Relaxed structures from a DFT study of one He atom in borosilicate glass with four B to 15 Si (modelled as Si30B8O72)

They can include metastable forms, forms that only their symmetry keeps from distorting, and reference structures, such as a clean host or a free molecule. Many lattices were held, and may come from another functional. Learned potentials proposed many of the starting structures, and made any amorphous part.

A cell of the film with one added He (8 B, 1 He, 72 O and 30 Si atoms), relaxed in r2SCAN+rVV10:
111
Lattice="11.5515 0.1572 -0.0974 0.1577 11.8172 0.1142 -0.0971 0.1138 11.9483" pbc="T T T"
O 3.444 4.37 0.201
B 3.49 5.733 0.224
Si 1.057 6.826 0.334
Si 0.164 3.885 0.37
O 7.48 10.203 0.401
B 1.664 10.506 0.383
Si 8.812 11.097 0.414
O 0.343 10.773 0.579
O 6.939 4.688 0.666
O 8.318 0.772 0.863
O 2.536 6.455 0.898
O 5 9.669 0.962
O 2.377 9.801 1.31
O 0.182 7.529 1.506
O 9.837 10.405 1.466
B 11.164 10.693 1.611
O 0.248 3.842 1.984
Si 3.819 10.085 1.962
Si 6.807 4.217 2.204
Si 7.734 1.238 2.305
O 3.915 11.687 2.254
O 7.625 2.837 2.412
O 6.239 0.651 2.482
O 5.237 4.114 2.589
O 9.78 6.631 2.877
Si 11.283 7.235 2.91
He 7.282 8.511 2.898
O 0.192 10.634 2.933
O 7.509 5.322 3.127
Si 4.792 0.556 3.183
O 2.611 4.027 3.173
Si 1.035 4.338 3.318
O 8.738 0.639 3.417
O 4.001 9.301 3.371
O 0.773 5.936 3.511
O 4.196 1.967 3.638
Si 4.098 3.575 3.608
Si 8.868 5.734 3.866
O 11.268 8.474 3.937
Si 11.29 10.064 4.214
O 9.721 4.426 4.3
O 0.429 3.609 4.645
O 5.081 11.386 4.572
O 9.859 10.622 4.718
B 9.103 11.767 4.687
Si 4.46 9.901 4.816
O 4.376 4.126 5.086
B 10.769 4.078 5.118
O 8.455 6.555 5.194
O 0.833 10.236 5.429
O 5.616 8.995 5.479
O 8.39 0.423 5.726
O 3.158 10.008 5.767
B 2.016 10.766 5.814
O 1.879 0.241 6.161
O 6.344 5.317 6.27
O 10.613 4.046 6.471
Si 5.193 4.228 6.468
Si 7.639 6.224 6.556
O 5.874 2.814 6.867
Si 6.402 8.996 6.9
O 7.555 10.113 6.97
O 4.317 0.692 7.096
O 7.157 7.613 7.175
Si 2.735 0.945 7.339
Si 8.171 11.564 7.264
O 2.459 2.539 7.396
O 4.122 4.612 7.617
O 1.522 4.977 7.642
O 8.618 5.448 7.574
Si 10.153 4.979 7.713
Si 5.554 1.505 7.754
O 11.08 6.324 7.808
O 6.88 0.629 7.869
B 0.888 6.12 8.033
O 5.252 9.216 8.012
Si 2.707 3.984 8.087
O 9.435 11.549 8.268
O 1.596 7.173 8.525
O 2.306 0.264 8.739
O 10.327 4.155 9.089
O 1.111 9.753 9.093
O 5.095 1.891 9.252
O 5.374 7.003 9.422
Si 4.913 8.566 9.444
Si 9.79 0.342 9.565
O 11.4 0.359 9.568
Si 1.773 8.36 9.595
O 2.688 3.881 9.693
Si 1.404 11.234 9.711
O 9.299 1.857 9.786
O 3.344 8.668 9.767
Si 9.484 3.387 10.235
O 5.586 4.839 10.308
O 8.019 4.028 10.366
B 5.105 6.105 10.399
O 5.8 9.359 10.518
Si 5.045 1.563 10.832
O 9.327 11.277 10.878
O 1.093 7.93 11.01
Si 2.715 3.33 11.207
Si 6.657 4.036 11.205
O 2.125 11.026 11.157
O 5.501 11.851 11.304
O 3.573 1.979 11.359
O 6.141 2.534 11.528
O 4.329 6.535 11.46
O 1.21 3.036 11.695
O 10.221 3.57 11.671
O 0.261 5.541 11.813
Si 5.883 10.349 11.771

A cell of the film with one added He (8 B, 1 He, 72 O and 30 Si atoms), relaxed in r2SCAN+rVV10:
111
Lattice="11.5515 0.1572 -0.0974 0.1577 11.8172 0.1142 -0.0971 0.1138 11.9483" pbc="T T T"
O 3.436 4.388 0.21
B 3.487 5.75 0.236
Si 1.048 6.837 0.339
Si 0.162 3.891 0.379
O 7.463 10.202 0.42
B 1.65 10.506 0.394
Si 8.798 11.092 0.424
O 0.328 10.77 0.585
O 6.952 4.689 0.682
O 8.311 0.77 0.87
O 2.529 6.474 0.901
O 4.979 9.672 0.961
O 2.359 9.801 1.323
O 0.171 7.541 1.509
O 9.824 10.398 1.473
B 11.149 10.692 1.617
O 0.251 3.845 1.994
Si 3.804 10.087 1.969
Si 6.813 4.215 2.218
Si 7.721 1.234 2.31
O 3.896 11.688 2.262
O 7.629 2.833 2.427
O 6.218 0.662 2.47
O 5.242 4.11 2.598
O 9.776 6.636 2.885
Si 11.278 7.243 2.914
O 0.175 10.643 2.939
O 7.511 5.319 3.146
Si 4.778 0.561 3.184
O 2.616 4.044 3.177
Si 1.039 4.349 3.324
O 8.711 0.617 3.424
O 3.995 9.303 3.378
O 0.772 5.946 3.51
O 4.181 1.97 3.643
Si 4.098 3.579 3.615
Si 8.873 5.734 3.878
O 11.265 8.48 3.943
Si 11.284 10.07 4.223
O 9.733 4.429 4.306
O 5.08 11.391 4.573
O 0.442 3.624 4.657
O 9.854 10.622 4.737
B 9.088 11.759 4.699
Si 4.458 9.907 4.821
O 4.379 4.125 5.094
B 10.779 4.087 5.127
O 8.466 6.552 5.21
O 0.833 10.243 5.43
O 5.616 9.001 5.482
O 8.377 0.421 5.737
O 3.158 10.019 5.774
B 2.014 10.774 5.823
O 1.871 0.245 6.179
O 6.357 5.303 6.275
O 10.618 4.055 6.48
Si 5.198 4.222 6.474
Si 7.643 6.22 6.568
O 5.872 2.805 6.873
Si 6.397 8.993 6.905
O 7.554 10.106 6.985
O 4.309 0.69 7.114
O 7.147 7.607 7.18
Si 8.164 11.56 7.276
Si 2.727 0.952 7.354
O 2.459 2.547 7.405
O 4.132 4.613 7.626
O 1.532 4.988 7.644
O 8.622 5.451 7.593
Si 10.156 4.979 7.727
Si 5.549 1.502 7.767
O 11.083 6.323 7.831
O 6.87 0.62 7.884
B 0.893 6.127 8.043
O 5.243 9.211 8.014
Si 2.712 3.993 8.093
O 9.43 11.553 8.278
O 1.598 7.183 8.529
O 2.293 0.282 8.758
O 10.329 4.145 9.098
O 1.11 9.763 9.097
O 5.094 1.897 9.263
O 5.375 7.012 9.439
Si 4.908 8.573 9.452
Si 9.778 0.34 9.579
O 11.387 0.359 9.588
Si 1.769 8.369 9.601
O 2.69 3.895 9.7
Si 1.395 11.242 9.726
O 9.287 1.855 9.807
O 3.34 8.673 9.78
Si 9.483 3.387 10.248
O 5.588 4.85 10.33
O 8.022 4.037 10.375
B 5.108 6.117 10.42
O 5.794 9.378 10.518
Si 5.045 1.574 10.844
O 9.308 11.269 10.884
O 1.08 7.937 11.012
Si 2.714 3.346 11.214
Si 6.662 4.043 11.219
O 2.115 11.028 11.171
He 8.834 7.316 11.285
O 5.495 11.862 11.32
O 3.575 1.996 11.37
O 6.145 2.541 11.538
O 4.336 6.55 11.482
O 1.209 3.047 11.699
O 10.219 3.572 11.683
O 0.255 5.548 11.824
Si 5.87 10.357 11.78

A cell of the film with one added He (8 B, 1 He, 72 O and 30 Si atoms), relaxed in r2SCAN+rVV10:
111
Lattice="11.5515 0.1572 -0.0974 0.1577 11.8172 0.1142 -0.0971 0.1138 11.9483" pbc="T T T"
O 3.447 4.373 0.206
B 3.487 5.737 0.223
Si 1.055 6.832 0.332
Si 0.162 3.894 0.38
O 7.478 10.203 0.406
B 1.666 10.501 0.38
Si 8.809 11.099 0.41
O 0.344 10.765 0.569
O 6.93 4.701 0.67
O 8.312 0.776 0.855
O 2.533 6.458 0.897
O 4.997 9.671 0.963
O 2.374 9.796 1.311
O 0.178 7.537 1.5
O 9.838 10.413 1.462
B 11.163 10.703 1.603
O 0.251 3.861 1.995
Si 3.815 10.086 1.963
Si 6.808 4.225 2.208
Si 7.723 1.245 2.293
O 3.902 11.689 2.253
O 7.627 2.844 2.405
O 6.221 0.671 2.459
O 5.24 4.121 2.601
O 9.777 6.647 2.883
Si 11.28 7.253 2.907
O 0.189 10.664 2.925
O 7.513 5.328 3.13
Si 4.781 0.567 3.173
O 2.614 4.053 3.183
Si 1.037 4.361 3.328
O 8.714 0.636 3.41
O 4.005 9.306 3.374
O 0.771 5.958 3.516
O 4.179 1.975 3.631
Si 4.096 3.584 3.616
Si 8.87 5.744 3.871
O 11.265 8.5 3.922
Si 11.295 10.089 4.207
O 9.729 4.439 4.302
O 5.086 11.398 4.562
O 0.437 3.635 4.659
O 9.87 10.648 4.725
B 9.096 11.78 4.686
Si 4.47 9.913 4.815
O 4.38 4.122 5.098
B 10.773 4.096 5.127
O 8.455 6.558 5.201
O 0.849 10.249 5.414
O 5.631 9.012 5.477
O 8.384 0.44 5.725
O 3.171 10.021 5.769
B 2.028 10.778 5.809
O 1.888 0.252 6.16
O 6.34 5.331 6.282
O 10.608 4.06 6.479
Si 5.193 4.237 6.48
Si 7.638 6.234 6.565
O 5.88 2.828 6.886
Si 6.411 9.01 6.902
O 7.563 10.128 6.977
O 4.325 0.701 7.101
O 7.165 7.628 7.179
Si 2.741 0.951 7.342
Si 8.177 11.581 7.266
O 2.463 2.544 7.401
O 4.119 4.622 7.627
O 8.615 5.459 7.587
O 1.516 4.976 7.652
Si 10.15 4.989 7.725
Si 5.559 1.515 7.765
O 11.08 6.332 7.824
O 6.886 0.641 7.879
B 0.889 6.123 8.041
O 5.257 9.225 8.011
Si 2.705 3.988 8.095
O 9.446 11.57 8.263
O 1.603 7.176 8.524
O 2.308 0.267 8.739
O 10.322 4.163 9.101
O 1.113 9.756 9.09
O 5.094 1.894 9.262
O 5.377 7.01 9.421
Si 4.916 8.573 9.442
Si 9.794 0.348 9.569
O 11.404 0.36 9.577
Si 1.777 8.364 9.593
O 2.683 3.881 9.701
Si 1.408 11.236 9.712
O 9.306 1.862 9.801
O 3.347 8.675 9.764
Si 9.483 3.393 10.248
O 5.585 4.845 10.308
O 8.016 4.029 10.377
B 5.102 6.111 10.396
O 5.801 9.366 10.518
Si 5.041 1.567 10.843
He 9.017 7.131 10.751
O 9.321 11.276 10.872
O 1.095 7.934 11.007
Si 2.712 3.333 11.216
Si 6.651 4.043 11.212
O 2.132 11.021 11.157
O 5.502 11.856 11.313
O 3.567 1.979 11.366
O 6.132 2.543 11.54
O 4.32 6.54 11.452
O 1.208 3.042 11.709
O 10.218 3.578 11.685
O 0.258 5.547 11.813
Si 5.881 10.352 11.774

A cell of the film with one added He (8 B, 1 He, 72 O and 30 Si atoms), relaxed in r2SCAN+rVV10:
111
Lattice="11.5515 0.1572 -0.0974 0.1577 11.8172 0.1142 -0.0971 0.1138 11.9483" pbc="T T T"
O 3.447 4.37 0.21
B 3.486 5.734 0.225
Si 1.056 6.833 0.335
Si 0.162 3.896 0.379
O 7.483 10.2 0.406
B 1.668 10.494 0.383
Si 8.813 11.098 0.416
O 0.348 10.761 0.576
O 6.933 4.695 0.671
O 8.315 0.774 0.861
O 2.532 6.455 0.9
O 5.003 9.662 0.967
O 2.379 9.785 1.31
O 0.181 7.538 1.506
O 9.84 10.413 1.47
B 11.168 10.698 1.61
O 0.253 3.86 1.993
Si 3.818 10.077 1.963
Si 6.81 4.222 2.209
O 3.904 11.68 2.249
Si 7.723 1.241 2.299
O 7.626 2.84 2.411
O 6.222 0.665 2.46
O 5.242 4.121 2.603
O 9.781 6.643 2.883
Si 11.283 7.25 2.911
O 0.195 10.654 2.931
O 7.516 5.326 3.129
Si 4.78 0.562 3.17
O 2.616 4.052 3.183
Si 1.04 4.358 3.327
O 8.712 0.633 3.418
O 4.006 9.301 3.377
O 0.774 5.955 3.517
O 4.175 1.97 3.62
Si 4.097 3.579 3.614
Si 8.873 5.739 3.87
O 11.267 8.493 3.932
Si 11.297 10.082 4.213
O 9.73 4.433 4.302
O 5.083 11.397 4.562
O 0.439 3.63 4.657
O 9.871 10.643 4.727
B 9.097 11.775 4.693
Si 4.47 9.911 4.817
O 4.382 4.106 5.1
B 10.775 4.089 5.125
O 8.458 6.554 5.201
O 0.849 10.243 5.422
O 5.633 9.012 5.478
O 8.388 0.433 5.733
O 3.172 10.017 5.773
B 2.029 10.774 5.815
O 1.887 0.247 6.165
O 6.343 5.321 6.275
O 10.611 4.053 6.478
Si 5.197 4.227 6.48
Si 7.639 6.226 6.562
O 5.886 2.821 6.892
Si 6.413 9.004 6.903
O 7.571 10.116 6.982
O 4.325 0.7 7.101
O 7.16 7.617 7.177
Si 2.742 0.949 7.345
Si 8.179 11.571 7.273
O 2.461 2.541 7.405
O 4.122 4.615 7.625
O 8.616 5.452 7.585
O 1.521 4.976 7.653
Si 10.151 4.983 7.722
Si 5.561 1.507 7.769
O 11.08 6.326 7.819
O 6.884 0.628 7.883
B 0.889 6.121 8.04
O 5.26 9.222 8.012
Si 2.708 3.986 8.096
O 9.447 11.561 8.272
O 1.599 7.175 8.528
O 2.313 0.264 8.743
O 10.324 4.159 9.098
O 1.111 9.756 9.092
O 5.094 1.886 9.265
O 5.377 7.008 9.422
Si 4.917 8.571 9.443
He 9.255 8.262 9.535
Si 9.798 0.345 9.573
O 11.408 0.362 9.579
Si 1.776 8.364 9.595
O 2.689 3.881 9.703
Si 1.41 11.234 9.716
O 9.307 1.86 9.801
O 3.347 8.674 9.762
Si 9.484 3.391 10.247
O 5.585 4.843 10.31
O 8.016 4.025 10.375
B 5.101 6.108 10.398
O 5.801 9.365 10.519
Si 5.041 1.563 10.846
O 9.33 11.277 10.88
O 1.097 7.935 11.011
Si 2.713 3.332 11.217
Si 6.652 4.039 11.212
O 2.133 11.017 11.16
O 5.501 11.852 11.321
O 3.567 1.977 11.369
O 6.133 2.539 11.54
O 4.317 6.538 11.452
O 1.208 3.044 11.705
O 10.218 3.58 11.684
O 0.257 5.55 11.814
Si 5.885 10.347 11.777

A cell of the film with one added He (8 B, 1 He, 72 O and 30 Si atoms), relaxed in r2SCAN+rVV10:
111
Lattice="11.5515 0.1572 -0.0974 0.1577 11.8172 0.1142 -0.0971 0.1138 11.9483" pbc="T T T"
O 3.431 4.359 0.217
B 3.462 5.724 0.228
Si 1.038 6.835 0.344
Si 0.137 3.905 0.383
O 7.47 10.211 0.42
B 1.652 10.505 0.386
Si 8.796 11.116 0.429
O 0.336 10.788 0.59
O 6.894 4.708 0.668
O 8.292 0.791 0.872
O 2.51 6.441 0.912
O 4.988 9.648 0.961
O 2.362 9.788 1.308
O 0.163 7.543 1.512
O 9.829 10.439 1.484
B 11.157 10.723 1.623
O 0.23 3.874 1.998
Si 3.805 10.076 1.956
Si 6.775 4.242 2.208
O 3.9 11.681 2.228
Si 7.703 1.261 2.311
O 7.592 2.86 2.411
O 6.21 0.67 2.486
O 5.209 4.144 2.608
O 9.751 6.663 2.885
Si 11.255 7.263 2.917
O 0.184 10.671 2.946
O 7.486 5.348 3.123
Si 4.754 0.569 3.166
O 2.587 4.072 3.203
Si 1.009 4.371 3.337
O 8.702 0.672 3.432
O 3.986 9.305 3.373
O 0.739 5.967 3.531
O 4.14 1.98 3.595
Si 4.07 3.589 3.617
Si 8.84 5.759 3.87
O 11.239 8.509 3.934
Si 11.268 10.097 4.221
O 9.696 4.454 4.304
O 5.03 11.412 4.567
O 0.401 3.638 4.66
O 9.838 10.658 4.722
B 9.076 11.797 4.699
Si 4.435 9.919 4.815
O 4.369 4.091 5.108
B 10.739 4.109 5.129
O 8.422 6.572 5.201
O 0.805 10.256 5.447
O 5.603 9.029 5.479
He 3.019 6.901 5.644
O 8.369 0.448 5.744
O 3.131 10.007 5.765
B 1.997 10.776 5.819
O 1.875 0.252 6.161
O 6.318 5.329 6.285
O 10.578 4.08 6.482
Si 5.177 4.23 6.491
Si 7.61 6.244 6.566
O 5.872 2.831 6.915
Si 6.382 9.021 6.903
O 7.54 10.131 6.98
O 4.312 0.705 7.103
O 7.125 7.634 7.178
Si 2.727 0.949 7.345
Si 8.158 11.58 7.28
O 2.443 2.54 7.409
O 4.096 4.62 7.63
O 8.594 5.485 7.592
O 1.493 4.971 7.667
Si 10.126 5.007 7.731
Si 5.542 1.512 7.782
O 11.066 6.342 7.838
O 6.869 0.637 7.9
O 5.231 9.237 8.016
Si 2.685 3.984 8.104
B 0.875 6.123 8.058
O 9.426 11.56 8.28
O 1.599 7.167 8.546
O 2.297 0.257 8.739
O 10.291 4.177 9.105
O 1.096 9.75 9.095
O 5.065 1.883 9.277
O 5.354 7.014 9.423
Si 4.903 8.58 9.448
Si 9.782 0.35 9.578
O 11.391 0.359 9.577
Si 1.768 8.364 9.607
O 2.668 3.873 9.71
Si 1.393 11.231 9.714
O 9.298 1.867 9.8
O 3.336 8.688 9.779
Si 9.459 3.399 10.251
O 5.559 4.845 10.302
O 7.984 4.016 10.381
B 5.071 6.109 10.391
O 5.803 9.367 10.519
Si 5.012 1.559 10.857
O 9.313 11.291 10.892
O 1.088 7.94 11.024
Si 2.688 3.324 11.225
Si 6.618 4.042 11.214
O 2.114 11.02 11.159
O 5.483 11.851 11.33
O 3.534 1.964 11.378
O 4.279 6.532 11.442
O 6.094 2.546 11.553
O 1.18 3.048 11.713
O 10.191 3.591 11.688
O 0.234 5.557 11.815
Si 5.875 10.346 11.782

A cell of the film with one added He (8 B, 1 He, 72 O and 30 Si atoms), relaxed in r2SCAN+rVV10:
111
Lattice="11.5515 0.1572 -0.0974 0.1577 11.8172 0.1142 -0.0971 0.1138 11.9483" pbc="T T T"
O 3.458 4.367 0.195
B 3.504 5.73 0.217
Si 1.073 6.824 0.328
Si 0.18 3.882 0.368
O 7.497 10.192 0.396
B 1.684 10.497 0.375
Si 8.83 11.086 0.405
O 0.362 10.762 0.569
O 6.952 4.686 0.662
O 8.335 0.763 0.848
O 2.552 6.453 0.892
O 5.018 9.662 0.959
O 2.395 9.788 1.3
O 0.198 7.529 1.499
O 9.856 10.398 1.458
B 11.183 10.685 1.601
O 0.27 3.837 1.982
Si 3.834 10.075 1.957
Si 6.827 4.21 2.199
Si 7.746 1.23 2.288
O 3.922 11.677 2.25
O 7.647 2.829 2.398
O 6.245 0.653 2.454
O 5.258 4.104 2.589
O 9.798 6.626 2.872
Si 11.3 7.233 2.903
O 0.212 10.631 2.922
O 7.531 5.312 3.124
Si 4.806 0.55 3.17
O 2.633 4.027 3.17
Si 1.056 4.338 3.315
O 8.739 0.623 3.404
O 4.019 9.292 3.367
O 0.792 5.935 3.502
O 4.208 1.959 3.633
Si 4.117 3.567 3.606
Si 8.89 5.727 3.862
O 11.283 8.473 3.929
Si 11.313 10.063 4.205
O 9.746 4.421 4.296
O 0.454 3.612 4.645
O 5.112 11.378 4.557
O 9.886 10.628 4.714
B 9.118 11.763 4.678
Si 4.486 9.896 4.808
O 4.396 4.116 5.085
B 10.792 4.074 5.116
O 8.477 6.546 5.191
O 0.863 10.227 5.415
O 5.643 8.989 5.47
O 8.409 0.424 5.718
O 3.188 10.01 5.763
B 2.042 10.762 5.807
O 1.897 0.236 6.158
O 6.36 5.318 6.266
O 10.633 4.037 6.469
Si 5.212 4.225 6.466
Si 7.659 6.219 6.553
O 5.897 2.815 6.871
Si 6.427 8.992 6.893
O 7.574 10.114 6.964
O 4.336 0.694 7.089
O 7.186 7.612 7.171
He 10.207 8.954 7.216
Si 2.753 0.944 7.333
Si 8.191 11.565 7.256
O 2.475 2.537 7.387
O 4.141 4.61 7.615
O 1.542 4.975 7.637
O 8.634 5.436 7.571
Si 10.169 4.966 7.713
Si 5.573 1.503 7.752
O 11.095 6.31 7.815
O 6.898 0.627 7.864
B 0.903 6.115 8.031
O 5.274 9.21 8.003
Si 2.725 3.981 8.081
O 9.456 11.555 8.259
O 1.607 7.174 8.515
O 2.324 0.266 8.735
O 10.341 4.139 9.087
O 1.129 9.753 9.088
O 5.111 1.883 9.25
O 5.393 6.999 9.415
Si 4.931 8.562 9.435
Si 9.808 0.335 9.562
O 11.418 0.357 9.567
Si 1.789 8.358 9.587
O 2.703 3.874 9.688
Si 1.423 11.234 9.707
O 9.311 1.847 9.798
O 3.361 8.664 9.755
Si 9.498 3.379 10.238
O 5.601 4.835 10.304
O 8.034 4.023 10.365
B 5.12 6.101 10.392
O 5.814 9.358 10.511
Si 5.06 1.558 10.831
O 9.345 11.259 10.867
O 1.111 7.925 11.002
Si 2.729 3.326 11.202
Si 6.671 4.032 11.202
O 2.147 11.022 11.152
O 5.518 11.847 11.306
O 3.588 1.975 11.356
O 4.342 6.533 11.45
O 6.155 2.531 11.527
O 1.224 3.033 11.69
O 10.235 3.568 11.673
O 0.276 5.538 11.811
Si 5.899 10.342 11.767

A cell of the film with one added He (8 B, 1 He, 72 O and 30 Si atoms), relaxed in r2SCAN+rVV10:
111
Lattice="11.9836 0.0909 0.2505 0.0905 11.5842 0.0179 0.25 0.0179 11.8101" pbc="T T T"
Si 0.66 1.619 0.221
O 10.352 5.906 0.227
Si 3.219 8.202 0.157
Si 0.989 10.217 0.185
Si 10.08 10.124 0.288
O 11.038 1.857 0.385
O 6.675 7.895 0.521
O 8.899 2.769 0.561
O 1.075 0.141 0.724
O 2.248 9.372 0.694
O 11.531 9.728 0.931
B 10.062 2.387 1.175
O 1.28 2.732 1.192
Si 8.106 8.113 1.194
O 9.291 11.107 1.328
O 3.481 7.175 1.384
B 9.889 6.074 1.491
O 8.708 6.723 1.749
O 7.94 9.133 2.443
O 10.282 2.56 2.501
O 3.525 2.918 2.513
O 10.613 5.54 2.495
Si 1.909 2.996 2.642
Si 8.709 10.526 2.748
Si 3.618 7.389 2.985
O 5.879 3.914 3.063
O 1.483 4.496 3.092
O 3.36 8.94 3.337
O 5.444 1.313 3.402
O 7.7 11.547 3.447
Si 4.808 2.774 3.474
O 5.098 6.967 3.503
O 1.391 1.913 3.717
O 8.075 3.329 3.699
B 7.07 4.241 3.667
O 2.482 6.54 3.743
O 9.945 10.232 3.718
Si 9.651 3.044 3.909
B 10.715 5.52 3.855
B 2.107 5.271 4.033
O 0.309 11.159 3.979
O 5.382 10.395 4.146
Si 6.204 0.145 4.191
O 7.184 5.462 4.272
O 2.942 11.371 4.259
Si 3.827 10.028 4.415
Si 1.425 0.506 4.489
O 10.405 4.358 4.505
O 11.179 6.613 4.525
Si 5.932 6.39 4.767
O 9.896 1.811 4.899
Si 11.012 10.514 4.878
O 4.378 3.02 5.016
O 2.416 4.739 5.257
O 11.487 9.088 5.471
O 4.926 5.523 5.691
O 6.556 7.57 5.665
Si 10.792 7.644 5.703
O 9.186 7.823 5.684
O 6.469 0.475 5.766
Si 3.865 4.312 5.84
O 3.66 9.407 5.905
O 1.198 0.745 6.065
B 9.818 1.111 6.062
O 10.342 11.396 6.081
Si 7.821 8.196 6.447
O 7.629 9.796 6.493
Si 6.746 11.033 7.044
O 11.327 7.086 7.115
O 9.329 1.704 7.185
O 3.731 3.865 7.355
Si 3.869 9.851 7.454
Si 1.47 0.444 7.619
O 5.333 10.513 7.62
O 2.746 10.948 7.828
O 7.941 7.656 7.959
O 7.433 0.213 8.219
O 1.899 1.867 8.249
O 7.166 2.842 8.23
O 1.529 7.227 8.339
Si 8.233 1.613 8.361
O 3.757 8.569 8.424
Si 11.912 7.455 8.567
O 12.182 11.531 8.558
O 6.878 5.41 8.73
Si 3.714 4.353 8.882
O 3.744 5.958 8.909
O 11.515 8.98 8.95
Si 2.946 7.343 9.095
Si 7.491 6.812 9.244
Si 6.607 3.923 9.307
B 1.91 2.463 9.472
O 2.43 3.719 9.634
O 5.035 3.758 9.599
O 11.31 6.381 9.6
Si 11.861 10.393 9.654
O 8.942 1.769 9.819
O 6.365 7.663 10.036
O 9.954 4.177 10.222
O 8.75 6.537 10.217
O 1.191 10.176 10.365
O 1.421 1.774 10.524
Si 10.145 5.766 10.504
O 10.606 10.778 10.631
O 7.404 3.702 10.702
O 2.752 7.527 10.694
Si 8.901 3.072 10.795
B 6.084 8.127 11.284
O 4.906 8.793 11.496
He 5.198 0.638 11.655
O 9.415 8.807 11.962

A cell of the film with one added He (8 B, 1 He, 72 O and 30 Si atoms), relaxed in r2SCAN+rVV10:
111
Lattice="11.9836 0.0909 0.2505 0.0905 11.5842 0.0179 0.25 0.0179 11.8101" pbc="T T T"
Si 0.66 1.618 0.223
O 10.352 5.906 0.225
Si 3.216 8.201 0.157
Si 0.987 10.216 0.186
Si 10.078 10.124 0.288
O 11.039 1.858 0.383
O 6.672 7.894 0.521
O 8.9 2.77 0.559
O 1.072 0.139 0.727
O 2.245 9.37 0.695
O 11.528 9.726 0.931
B 10.063 2.389 1.173
O 1.28 2.73 1.195
Si 8.104 8.113 1.193
O 9.29 11.108 1.327
O 3.479 7.174 1.384
B 9.89 6.076 1.489
O 8.708 6.724 1.747
O 7.939 9.133 2.442
O 10.284 2.564 2.499
O 3.524 2.92 2.515
O 10.615 5.545 2.493
Si 1.907 2.996 2.644
Si 8.708 10.527 2.748
Si 3.617 7.388 2.985
O 5.879 3.913 3.062
O 1.48 4.497 3.093
O 3.359 8.939 3.336
O 5.442 1.313 3.401
O 7.699 11.547 3.447
Si 4.807 2.775 3.475
O 5.097 6.966 3.502
O 1.391 1.914 3.72
O 8.076 3.331 3.697
B 7.07 4.241 3.666
O 2.481 6.54 3.744
O 9.944 10.233 3.717
Si 9.652 3.047 3.906
B 10.717 5.524 3.853
B 2.106 5.27 4.034
O 0.307 11.162 3.98
O 5.381 10.395 4.146
Si 6.203 0.145 4.19
O 7.182 5.461 4.273
O 2.94 11.37 4.26
Si 3.826 10.027 4.415
Si 1.425 0.507 4.491
O 10.405 4.361 4.503
O 11.181 6.615 4.524
Si 5.931 6.39 4.767
O 9.9 1.815 4.897
Si 11.01 10.516 4.878
O 4.38 3.02 5.017
O 2.415 4.737 5.257
O 11.485 9.09 5.472
O 4.925 5.524 5.691
O 6.556 7.57 5.664
Si 10.792 7.646 5.702
O 9.185 7.823 5.682
O 6.468 0.475 5.765
Si 3.864 4.312 5.84
O 3.661 9.405 5.905
O 1.198 0.745 6.067
B 9.818 1.115 6.06
O 10.34 11.399 6.081
Si 7.821 8.196 6.446
O 7.629 9.796 6.491
Si 6.746 11.032 7.043
O 11.326 7.088 7.114
O 9.326 1.708 7.182
O 3.729 3.865 7.356
He 11.764 3.906 7.374
Si 3.87 9.849 7.454
Si 1.471 0.442 7.62
O 5.334 10.512 7.62
O 2.746 10.945 7.828
O 7.94 7.656 7.958
O 7.434 0.213 8.217
O 7.163 2.842 8.229
O 1.905 1.863 8.252
O 1.529 7.228 8.337
Si 8.232 1.614 8.358
O 3.759 8.568 8.424
Si 11.912 7.456 8.566
O 12.182 11.531 8.559
O 6.877 5.411 8.73
Si 3.713 4.353 8.882
O 3.743 5.958 8.91
O 11.515 8.981 8.95
Si 2.945 7.343 9.095
Si 7.491 6.813 9.243
Si 6.606 3.924 9.306
B 1.913 2.461 9.475
O 2.43 3.719 9.635
O 5.035 3.759 9.599
O 11.311 6.382 9.598
Si 11.86 10.394 9.654
O 8.942 1.77 9.816
O 6.365 7.664 10.036
O 9.954 4.177 10.219
O 8.75 6.538 10.215
O 1.19 10.176 10.366
O 1.425 1.772 10.527
Si 10.145 5.766 10.502
O 10.605 10.778 10.631
O 7.405 3.703 10.7
O 2.749 7.527 10.694
Si 8.901 3.072 10.793
B 6.082 8.126 11.284
O 4.904 8.791 11.495
O 9.412 8.809 11.96
